formula & system & method & remark & result \\
\hline
amorphous In-Ga-Zn oxide (In:Ga:Zn = 1:2:1) & In atom (neighbours O at 2.00, 2.10, 2.16, 2.17 and 2.27 Å; nearest metal Zn at 3.10 Å; 4.78 Å from the defect) at an O vacancy holding one H (charge 0; as H on metal; the missing O was bonded to 1 In and 2 Ga; nearest metals Ga at 1.9 Å, Ga at 1.9 Å, Zn at 3.0 Å, Ga at 3.1 Å and Ga at 3.2 Å) & HSE06 on r²SCAN geometries & a learned potential made the glass; this form is never the stable one in HSE06 & N$_{s}$↑ − N$_{s}$↓ in the atom's PAW sphere 0.010 electrons; p spin population ρ$_{p}$ inside the atom's PAW sphere 0.007 electrons; d contribution to the atomic spin moment inside the PAW sphere 0.001 electrons \\
amorphous In-Ga-Zn oxide (In:Ga:Zn = 1:1:2) & Zn atom (neighbours O at 1.90, 1.92, 2.00 and 2.06 Å; nearest metal Zn at 2.76 Å; 4.83 Å from the defect) at an O vacancy (charge +1; the missing O was bonded to 1 In, 1 Ga and 2 Zn; nearest metals In at 1.8 Å, Zn at 2.4 Å, Zn at 2.4 Å, Ga at 2.7 Å and Zn at 3.4 Å) & HSE06 on r²SCAN geometries & a learned potential made the glass; this form is never the stable one in HSE06 & N$_{s}$↑ − N$_{s}$↓ in the atom's PAW sphere 0.002 electrons; p spin population ρ$_{p}$ inside the atom's PAW sphere 0.002 electrons; d contribution to the atomic spin moment inside the PAW sphere 0.001 electrons \\
amorphous Ga-Zn-O with Ga:Zn = 1:5 & Ga atom (neighbours O at 1.80, 1.83 and 1.89 Å; nearest metal Ga at 2.67 Å; 1.67 Å from the defect) with the most spin in its sphere at an O vacancy (charge +1; the missing O was bonded to 2 Ga and 1 Zn; nearest metals Ga at 1.4 Å, Ga at 1.7 Å, Zn at 2.6 Å, Zn at 3.1 Å and Zn at 3.2 Å) & LAK on r²SCAN geometries & a learned potential made the glass; the structure isn't a minimum in HSE06; this form is never the stable one in HSE06 & N$_{s}$↑ − N$_{s}$↓ in the atom's PAW sphere 0.044 electrons; p spin population ρ$_{p}$ inside the atom's PAW sphere 0.091 electrons; d contribution to the atomic spin moment inside the PAW sphere 0.014 electrons \\
InGaZnO$_{4}$ in a low-density amorphous state at 4.75 g/cm³ & O atom (neighbours In at 2.07 Å (which has 5 O), In at 2.09 Å (4 O), In at 2.17 Å (5 O); 2.3 Å from the defect) at an O vacancy (charge +1; the missing O was bonded to 3 In; nearest metals In at 1.8 Å, In at 2.0 Å, In at 2.2 Å, Zn at 3.2 Å and Zn at 3.4 Å) & HSE06 on r²SCAN geometries & a learned potential made the glass; this form is never the stable one in HSE06 & N$_{s}$↑ − N$_{s}$↓ in the atom's PAW sphere 0.006 electrons; p spin population ρ$_{p}$ inside the atom's PAW sphere 0.076 electrons \\
amorphous mixed oxide of indium, gallium and zinc in the atomic proportions 5:1:6 & H atom (neighbours Zn at 1.78 Å (which has 4 O), Zn at 1.80 Å (4 O), In at 2.09 Å (4 O); nearest O at 2.27 and 2.37 Å) with the most spin in its sphere at interstitial H (charge 0; as H on metal; nearest metals Zn at 1.8 Å, Zn at 1.8 Å, In at 2.1 Å, Zn at 2.9 Å and In at 3.5 Å) & DFT (r2SCAN) & a learned potential made the glass; the structure isn't a minimum in HSE06; this form is never the stable one in HSE06 & N$_{s}$↑ − N$_{s}$↓ in the atom's PAW sphere 0.135 electrons \\
amorphous Ga-Zn-O with Ga:Zn = 5:1 & Zn atom (neighbours O at 1.91, 2.00 and 2.08 Å; nearest metal Ga at 2.77 Å; 3.38 Å from the defect) at an O vacancy holding one H (charge 0; as H on metal; the missing O was bonded to 3 Ga; nearest metals Ga at 1.8 Å, Ga at 1.9 Å, Ga at 2.8 Å, Ga at 2.9 Å and Zn at 3.4 Å) & LAK on r²SCAN geometries & a learned potential made the glass; the structure isn't a minimum in HSE06; this form is never the stable one in HSE06 & N$_{s}$↑ − N$_{s}$↓ in the atom's PAW sphere 0.062 electrons; p spin population ρ$_{p}$ inside the atom's PAW sphere 0.053 electrons; d contribution to the atomic spin moment inside the PAW sphere 0.005 electrons \\
amorphous In-Ga-O with In:Ga = 1:2 & In atom (neighbours O at 2.10, 2.14, 2.19, 2.23, 2.28 and 2.41 Å; H at 2.05 Å; nearest metal Ga at 3.13 Å; 2.05 Å from the defect) at an O vacancy holding two H (charge +1; as two H on metals; the missing O was bonded to 1 In and 2 Ga; nearest metals Ga at 1.8 Å, In at 2.4 Å, In at 3.1 Å, Ga at 3.3 Å and Ga at 3.4 Å) & LAK on r²SCAN geometries & a learned potential made the glass; this form is never the stable one in HSE06 & N$_{s}$↑ − N$_{s}$↓ in the atom's PAW sphere -0.004 electrons; p spin population ρ$_{p}$ inside the atom's PAW sphere -0.002 electrons; d contribution to the atomic spin moment inside the PAW sphere 0.007 electrons \\
amorphous Ga-Zn-O with Ga:Zn = 2:1 & H atom (neighbours Zn at 1.77 Å (which has 4 O), Ga at 1.95 Å (4 O); nearest O at 2.10 and 2.25 Å) with the most spin in its sphere at an O vacancy holding two H (charge +1; as two H on metals; the missing O was bonded to 2 Ga and 2 Zn; nearest metals Ga at 2.2 Å, Zn at 2.4 Å, Ga at 2.4 Å, Zn at 2.6 Å and Ga at 3.6 Å) & HSE06 on r²SCAN geometries & a learned potential made the glass; this form is never the stable one in HSE06 & N$_{s}$↑ − N$_{s}$↓ in the atom's PAW sphere 0.245 electrons \\
amorphous In-Zn-O with In:Zn = 2:1 & O atom (neighbours Zn at 1.86 Å (which has 4 O), Zn at 1.95 Å (4 O), In at 2.19 Å (6 O); 2.4 Å from the defect) at interstitial H (charge 0; as H on metal; nearest metals Zn at 1.7 Å, In at 2.1 Å, Zn at 3.0 Å, Zn at 3.3 Å and In at 3.4 Å) & HSE06 on r²SCAN geometries & a learned potential made the glass; the structure isn't a minimum in HSE06; this form is never the stable one in HSE06 & N$_{s}$↑ − N$_{s}$↓ in the atom's PAW sphere 0.006 electrons; p spin population ρ$_{p}$ inside the atom's PAW sphere 0.153 electrons \\
amorphous In-Ga oxide (In:Ga = 2:1) & O atom (neighbours In at 2.14 Å (which has 3 O), In at 2.17 Å (6 O), In at 2.18 Å (5 O), In at 2.41 Å (6 O); 2.83 Å from the defect) at an O vacancy holding one H (charge 0; as H on metal; the missing O was bonded to 2 In and 2 Ga; nearest metals Ga at 1.9 Å, Ga at 2.1 Å, In at 2.2 Å, In at 2.6 Å and Ga at 3.4 Å) & LAK on r²SCAN geometries & a learned potential made the glass; it may ionize in a larger cell; this form is never the stable one in HSE06 & N$_{s}$↑ − N$_{s}$↓ in the atom's PAW sphere 0.009 electrons; p spin population ρ$_{p}$ inside the atom's PAW sphere 0.077 electrons \\
amorphous Ga-Zn-O with Ga:Zn = 1:2 & Zn atom (neighbours O at 1.96, 1.99, 2.01 and 2.04 Å; nearest metal Zn at 2.69 Å; 4.57 Å from the defect) at an O vacancy (charge +1; the missing O was bonded to 1 Ga and 2 Zn; nearest metals Zn at 1.4 Å, Ga at 1.8 Å, Zn at 3.0 Å, Zn at 3.3 Å and Ga at 3.4 Å) & HSE06 on r²SCAN geometries & a learned potential made the glass; this form is never the stable one in HSE06 & N$_{s}$↑ − N$_{s}$↓ in the atom's PAW sphere 0.004 electrons; p spin population ρ$_{p}$ inside the atom's PAW sphere 0.003 electrons; d contribution to the atomic spin moment inside the PAW sphere 0.000 electrons \\
amorphous In-Ga-Zn oxide (In:Ga:Zn = 1:3:6) & O atom (neighbours Ga at 1.87 Å (which has 3 O), Zn at 1.89 Å (3 O), Zn at 1.91 Å (4 O); 2.96 Å from the defect) at an O vacancy (charge +1; the missing O was bonded to 1 Ga and 3 Zn; nearest metals Zn at 1.8 Å, Ga at 1.8 Å, Zn at 2.4 Å, Zn at 2.7 Å and Zn at 3.3 Å) & HSE06 on r²SCAN geometries & a learned potential made the glass; this form is never the stable one in HSE06 & N$_{s}$↑ − N$_{s}$↓ in the atom's PAW sphere 0.006 electrons; p spin population ρ$_{p}$ inside the atom's PAW sphere 0.043 electrons \\